Computed values

LAK with a full core hole on r²SCAN geometries gives an O atom (neighbours Ga at 1.87 Å (which has 4 O), Ga at 1.91 Å (5 O), In at 2.14 Å (4 O); 3.65 Å from the defect) at an O vacancy (charge 0; the missing O was bonded to 2 In and 2 Zn; nearest metals In at 2.1 Å, In at 2.1 Å, Zn at 2.5 Å, Zn at 2.6 Å and Ga at 3.7 Å) in amorphous InGaZnO4 of low density (5.24 g/cm³) (remark: such values missed their lab check; a learned potential made the glass; includes a lasting rearrangement of the glass) a defect-induced shift of the same atom's O K-edge onset of 0.64 eV and a centre-of-gravity shift of the O K-edge absorption spectrum with respect to the same atom in the defect-free cell of 0.52 eV. LAK with a full core hole on r²SCAN geometries predicts that an O atom (neighbours Ga at 1.90 Å (which has 4 O), Ga at 1.99 Å (4 O), In at 2.19 Å (5 O), In at 2.54 Å (5 O); 2.11 Å from the defect) at an O vacancy (charge +2; the missing O was bonded to 3 In; nearest metals In at 2.3 Å, In at 2.4 Å, In at 2.7 Å, Ga at 3.0 Å and Zn at 3.1 Å) in a-In–Ga–Zn–O with cation ratio In:Ga:Zn = 4:2:3 (remark: such values missed their lab check; a learned potential made the glass; includes a lasting rearrangement of the glass) has a defect-induced shift of the same atom's O K-edge onset of -0.80 eV and a centre-of-gravity shift of the O K-edge absorption spectrum with respect to the same atom in the defect-free cell of -0.09 eV.